Simulation summary

r2SCAN on r2SCAN+rVV10 geometries predicts that a surface O atom (bonded to H and 2 La; accepting an H bond from O; 0.2 Å above the adsorbate-free surface's top heavy atom) beside intact adsorbed MeOH on hydroxylated hexagonal La2O3(0001), with 10.0 OH per nm² (coverage 0.83 per nm²) (remark: one of several forms of this termination; the surface is metastable, as it has a lower form; a bond of the surface opens) has a ground-state Bader charge of O of -1.36 e.
PBEsol predicts that the Nᵢ-Va_Al associate in Ni₂Al₃ intermetallic (P3̄m1) (Al(2d) vacancy) (remark: not checked against measurements; a lower pair with a displaced host atom isn't counted; only metastable, as the same atoms are lower as a pair) has an E_f − E_f,min for N sites, Ni-rich limit bounded by zero native defect formation energy of 2.23 eV, an E_f − E_f,min for N sites, Al-rich limit bounded by zero native defect formation energy of 3.66 eV and a formation energy above that of the most favorable N site, for chemical potentials at the middle of their allowed range of 2.90 eV.
r2SCAN gives the P_Ge-Sn_Ge associate in Ge (at the measured lattice, charge +1, C3v symmetry, local vibrational mode: the highest of 2, 2-fold degenerate) a harmonic wavenumber of 340 cm⁻¹ and a harmonic wavenumber for a supercell of 64 lattice sites with single-k-point sampling of 339 cm⁻¹.
RPBE ΔSCF on r2SCAN+rVV10 geometries predicts that a C atom (bonded to 3 H and N; one of 4 alike) of intact adsorbed SiH2(NMe2)2 on Ir(111)-(2×2) with 0.25 ML of O in fcc sites (adsorbed at a surface density of 0.98 × 10¹⁴ per cm²) (remark: not checked against measurements; at best metastable, as a reacted form is lower) has a core-level C 1s binding-energy shift (relative to C bonded to 3 H and N in gaseous SiH2(NMe2)2, after adding the adsorbate-free surface's work function) of -0.37 eV.
HSE06 gives interstitial H in amorphous In-Sn-Zn oxide (In:Sn:Zn = 4:1:1) (150-atom sample no. 2) (remark: a learned potential made the glass; the activation energy is too high, to judge by measurements on In-Ga-Zn oxides) an effective long-range hopping barrier with the deepest site as energy zero, charge +1 of 1.18 eV.
harmonic transition-state theory on RPBE//rev-vdW-DF2 gives the reaction Ru(dmbd)(CO)3* → Ru(CO)3* + dmbd* on Ru(10-15) precovered with 1.2 dmbd per nm² (1.69 nm² cell, dmbd: 2,3-dimethylbutadiene) (remark: an adsorbed state may be short-lived; may be too fast, as any rise to the separated fragments isn't counted) a 200 °C forward rate constant, log10(k/s⁻¹) of 7.2, a 300 °C forward rate constant, log10(k/s⁻¹) of 8.1 and a 400 °C forward rate constant, log10(k/s⁻¹) of 8.7.
r2SCAN + transition-state theory gives interstitial H in amorphous In-Sn-O with an In/Sn atomic ratio of 9/1 (153-atom model no. 3) (remark: a learned potential made the glass; not checked against measurements) a DH/DD at 100 °C of 2.1, a DH/DD at 200 °C of 1.9, a DH/DD at 300 °C of 1.7 and a DH/DD at 400 °C of 1.6.
PBEsol predicts that a 3-atom In cluster on clean beta-phase Mo₂N(001) (most stable 3D or vertical isomer) has a closest In···In contact within the cluster of 2.85 Å, a nearest-neighbor distance to a surface Mo atom of 2.83 Å, a net atomic charge summed over the cluster, Bader method of -0.08 e, a Σm_Hirshfeld over the cluster atoms (spin only) of 0.0 μ_B and a cluster/support interaction energy with the isolated cluster kept at its adsorbed geometry (positive for attraction) of 5.80 eV.
optB86b-vdW gives a bilayer of GaSe-type In2SSe (S-In-In-Se from the bottom) sliding from AbbA BccB to AbbA CaaC stacking (bottom-up stacking notation, uppercase anions) (remark: not checked against measurements; sensitive to the choice of valence shells) an interlayer binding energy (in AbbA BccB stacking) of 19.00 meV/Å², a sliding barrier (out of AbbA BccB stacking) of 21.05 meV per unit cell, a sliding barrier per area (out of AbbA BccB stacking) of 1.562 meV/Å², a sliding barrier (out of AbbA CaaC stacking) of 18.14 meV per unit cell and a peak interlayer shear stress (out of AbbA BccB stacking) of 340 MPa.
HSE06+D3(BJ)//r2SCAN+rVV10 gives a single C atom adsorbed on monolayer 1T-ZrS₂ (remark: not checked against measurements; the adatom is metastable, as it's lower once it enters or rearranges the surface) an adsorption energy relative to the free atom (negative = bound) of -4.056 eV.
LDA on r2SCAN+rVV10 geometries gives an isolated slab with 8 metal-atom layers built from bulk ferroelectric Pca21 HfO₂ in the (101) orientation (36 Å² surface cell with 1 O chemisorbed on each side in a peroxide configuration, polar along [001]) (remark: not checked against measurements; it may have no barrier to the lower form; only metastable) a ΔE_vac (P+ surface minus P− surface) of -2.70 eV.
r2SCAN+rVV10 predicts that a free-standing (11-20) film of 6 cation layers cut from α (corundum, R-3c) Al2O3 (indexed on a 4.8 × 4.8 × 13.0 Å cell, with 1 × (3 O replaced by 2 N) on each face per 36 Å² cell) (remark: not checked against measurements) has a mean cation–anion bond length in cation layer 1 (numbered from the surface, average of the two faces) of 1.887 Å, a mean cation–anion bond length in cation layer 2 (numbered from the surface, average of the two faces) of 1.901 Å and a mean cation–anion bond length in cation layer 3 (numbered from the surface, average of the two faces) of 1.899 Å.